DFT results

crystal & space group & case & functional & work function [eV] \\
\hline
Ca5Au2 & C2/c & (100) surface & DFT-r2SCAN & 2.68 \\
TaV3 & Fm-3m & (210) surface & DFT-PBEsol & 4.16 \\
Re1 V3(111) & #225 & - & DFT-r2SCAN & 3.85 \\
C7 Nb10(131) & #12 & - & DFT-r2SCAN & 3.47 \\
Ag3 Ca1 Ga2(11-20) & #191 & - & DFT-r2SCAN & 4.03 \\
Ga1 Hf2 Sb3(112) & #115 & - & DFT-r2SCAN & 4.48 \\
L10 FeNi(101) & #123 & - & DFT-r2SCAN & 4.90 \\
Heusler Au2HfIn(211) & - & - & DFT-r2SCAN & 4.25 \\
Co1 Ni3 Si8(111) & #221 & spin-restricted & DFT-r2SCAN & 4.83 \\
Lu3Al & P63/mmc & (30-31) surface & DFT-r2SCAN & 3.37 \\
PtGe2 (platinum digermanide) & #58 & (001) face & DFT-r2SCAN & 4.71 \\
Co2FeGa & Fm-3m & (210) surface & DFT-r2SCAN & 4.33 \\